DFT results

| Crystal | Symmetry | Functional | Remark | Result |
|---|---|---|---|---|
| ZnFeO3 | R3, No. 146 | r2SCAN+U | - | maximum local moment m_max 3.90 μ_B; spontaneous magnetization 0.93 T; magnetic energy difference ΔE = E_other − EFM (lowest-energy other order) 2 meV per magnetic atom |
| Hf2IrB2 | P4/mbm, No. 127 | r2SCAN meta-GGA | - | crystallographic density Dx 14.77 g/cm^3; energy relative to competing phases 74 meV atom⁻¹; cohesive energy per atom 7.43 eV atom⁻¹; D(EF) 0.35 per eV per atom |
| LaIr2B2 | I4/mmm, No. 139 | r2SCAN meta-GGA | - | incompressibility 147 GPa |
| Co3O4 | Imma, No. 74 | r2SCAN meta-GGA | - | calculated bandgap energy 0.41 eV |
| GeBrCl | C2/m | HSE06 hybrid DFT | - | calculated bandgap energy 3.27 eV |
| Ti3Ga2 | P4/mbm, No. 127 | r2SCAN meta-GGA | - | E_f -0.47 eV atom⁻¹ |
| Pb2AlSbO6 | R3 | r2SCAN+rVV10 | - | incompressibility 45 GPa |
| Na7Co2O8 | Pm | r2SCAN meta-GGA | the magnetic order is undecided | net spin moment 0.53 Bohr magnetons per atom |
| LiNi3O4 | Immm, No. 71 | r2SCAN meta-GGA | - | crystallographic density Dx 5.90 g/cm^3; energy relative to competing phases 4 meV atom⁻¹; cohesive energy per atom 4.72 eV atom⁻¹; D(EF) 0.10 per eV per atom |
| CoMoO(PO4) | Pnma, No. 62 | r2SCAN+U | - | maximum local moment m_max 2.59 μ_B; spontaneous magnetization 0.00 T; magnetic energy difference ΔE = E_other − EFM (lowest-energy other order) -37 meV per magnetic atom |
| MnGeO4 | I4_1md, No. 109 | r2SCAN+U+rVV10 | - | crystallographic density Dx 5.74 g/cm^3; energy relative to competing phases 1 meV atom⁻¹ |
| BeFe2SCl4 | I4_1/amd, No. 141 | r2SCAN+U | - | E_f -1.07 eV atom⁻¹ |